DFT results

Within OFR2, LaNi4Ag [F-43m] is found to have a formation energy of -0.18 eV/atom.
Within r2SCAN+D3(BJ), Mg4HgSeTe4 [Imm2] (remark: doubtful: it includes the strain energy of another functional's geometry) is found to have a formation energy of -0.90 eV/atom.
Within MS0, SrCuAgGeS3Se [P1] is found to have a formation energy of -0.78 eV/atom.
SrAu2 [Fd-3m, cubic] was studied in optB86b-vdW, where its formation energy equals -0.61 eV/atom.
ZrWS4 [Cm, monoclinic] was studied in optB86b-vdW, where its formation energy equals -1.16 eV/atom.
Within SevenNet-0 (machine-learned potential), Ca2AlBiO6 [I4/m] is found to have a formation energy of -2.25 eV/atom.
Ba2MgRh [R3m, rhombohedral] was studied in HSE06 (remark: doubtful: it includes the strain energy of another functional's geometry), where its formation energy equals -0.27 eV/atom.
Y6ZnHg3In2 [I4mm] was studied in PET-OMat-S (machine-learned potential), where its formation energy equals -0.49 eV/atom.